First-principles data

amorphous oxide with a metal composition of In:Ga:Zn = 1:3:6, Zn atom (bonded to 4 O; 3.02 Å from the defect) at an O vacancy holding two H (charge 0; as two H on metals; the missing O was bonded to 2 Ga and 1 Zn; nearest metals Ga at 1.8 Å, Ga at 1.9 Å, Zn at 2.5 Å, Ga at 2.6 Å and Zn at 3.2 Å); LAK on r2SCAN geometries (remark: such values missed their lab check; a learned potential made the glass); C_Q (e²qQ/h) of ⁶⁷Zn: -26.8 MHz
fluorine transfer from adsorbed Al(N(CH₃)₂)F to the Al/Ru-terminated RuAl(110) surface leaving adsorbed Al(N(CH₃)₂); harmonic transition-state theory on r2SCAN+rVV10//rev-vdW-DF2 (remark: the same calculation in rev-vdW-DF2 missed its lab check on barriers; the slab's lower magnetic state isn't used); log10 of the forward rate constant in s⁻¹ at 200 °C: 3.5; log10 of the forward rate constant in s⁻¹ at 300 °C: 5.4; log10 of the forward rate constant in s⁻¹ at 400 °C: 6.8; log10 of the reverse rate constant in s⁻¹ at 300 °C, per site at unit coverages: 13.1
amorphous HfO₂ on single-layer WS₂, Hf atom (bonded to 5 O at 1.97 to 2.11 Å; 3.2 Å from the defect's centre; 2.1 Å into the amorphous HfO2 from the interface) at an O dangling bond (backed by one Hf) (charge +1; 2.5 Å into the amorphous HfO2 from the interface) in a stack; PBEsol ΔSCF on HSE06+D3(BJ) geometries (remark: atoms' shifts narrowly missed their lab check; one small model of the interface; atoms move off their sites; the frozen core made Hf's shifts 21% too large in test molecules); change in the same atom's Hf 4f binding energy on introducing the defect: 0.06 eV; ΔEB^initial(Hf 4f) vs. the same atom without the defect: 0.08 eV; core-hole screening contribution to the Hf 4f shift with respect to the same atom in the absence of the defect: -0.02 eV
alpha-diarsenic triselenide, Ni interstitial; r2SCAN+rVV10 with HSE06 band edges (remark: a lower state may be missing; a charge may not be stable; a further charge may be stable); q_min (lowest stable charge state): -2 e
reaction NiCp(NO)* → Ni(Cp)* + NO* on Ni/Si-terminated NiSi(111) precovered with 2.6 H per nm², supercell area of 1.16 nm²; rev-vdW-DF2 (remark: the layer rearranges into a higher form than its reference, and a lower one may exist); dTS(Ni-N), breaking bond: 2.18 angstrom; imaginary frequency of the transition state (magnitude, rigid slab): 42 cm-1; transition-state net Bader charge of the adsorbate: -1.55 e; ZPE correction to the forward barrier: -0.03 eV
SiI₂* → SiI* + I* on Si-terminated NbSi₂(101̄2) with 15.6 Si/nm² preadsorbed, supercell area of 1.53 nm²; RPBE//rev-vdW-DF2 (remark: the layer has a lower arrangement that the search missed; the surface itself rearranges; the layer is metastable); energy of the activated complex relative to the reactant in the gas phase: -1.34 eV
initially bare TiN(100), after adsorbing 11.2 I per nm², 0.71 nm² cell; RPBE//r2SCAN+rVV10 (remark: a rebuilt layer, which a real surface needn't reach); vacuum level relative to the Fermi level: 5.39 eV; change in work function from the unmodified surface: 2.76 eV
wurtzite zinc monoxide (space group P6₃mc, No. 186), Zn-site Cu adjacent to Zn-site Ga, charge +1, spin 1/2, about C1 symmetry, nucleus: Cu with 4 O at 1.91 to 2.20 Å, part of the defect and with the most spin; DD-PBE0 on HSE06 geometries; Voronoi atomic spin population ρ: 0.779 electrons
3C-carborundum (space group F4̄3m, No. 216), missing C atom adjacent to the H interstitial, 3C structure, 0 charge state, C2v site symmetry; DFT (r2SCAN); average distance between the defect H atom and 2 neighboring Si atoms: 1.632 angstrom; total spin magnetic moment: 1 μB
rutile tin(IV) oxide (space group P4₂/mnm, No. 136), O-site N adjacent to Sn-site Nb, Cs geometry, charge q = 0; PBEsol at r2SCAN's lattice; length of the defect's N-Nb bond: 1.871 angstrom
clean monoclinic ZrO₂(1̄11) slab, F atom (bonded to C; one of 3 alike) of intact adsorbed CF3COOH, coverage 0.75 × 10¹⁴ cm⁻²; PBEsol ΔSCF on r2SCAN+rVV10 geometries (remark: its lab check passed, but had no case like this; at best metastable, as a reacted form is lower; a bond of the surface opens); F 1s binding energy (referenced to the vacuum level of the adsorbate-free surface, calibrated to one measured line): 692.75 eV
a free-standing (100) film of 6 cation layers cut from polar orthorhombic (Pca21) Hf0.5Zr0.5O2, polar axis c, Hf and Zr in alternate planes, with 2 NH3 taken up on each face per 26 Å² cell; r2SCAN+rVV10 (remark: not checked against measurements; the bare film is only metastable); E_ads per NH₃ on the clean slab (negative if exothermic): -1.035 eV